Computed values

formula	system	theory	remark	outward translational energy of desorbed SiHCl₂ (estimated, 3.079 eV recoil) [eV]	outward translational energy of desorbed SiHCl₂ (estimated, 3.73 eV recoil) [eV]
Si0.5Ge0.5(100)-(2×1), with one H on each dimer atom, then modified (added HCl: 4.9 per nm²)	recoil ejection of SiHCl2 from the surface, kick along the outward normal to the group SiHCl2 as a whole, which has 1 Si-Ge bond to the surface and whose Si lies 2.42 Å below the highest atom, 1.22 nm² cell at 0 K	r2SCAN molecular dynamics	not checked against measurements	0.22	0.90